Computed values

Crystal & Space group & System & Method & Net moment [μB per atom] \\
\hline
Cu$_{2}$PtCo$_{2}$ & Immm, no. 71 & (110) surface plane, 4.2 Å film & optPBE-vdW & 0.74 \\
Pd$_{11}$NiCo$_{2}$Sb$_{2}$ & I4/mmm, no. 139 & - & r2SCAN meta-GGA & 0.47 \\
Cu$_{4}$NiCo & P3m1, no. 156 & (11$\bar{2}$0) surface plane, 7.5 Å film & r2SCAN meta-GGA & 0.42 \\
CoNiCu6 & P3m1 & (11-20) surface, 6.2 Å film & HSE06 hybrid DFT & 0.35 \\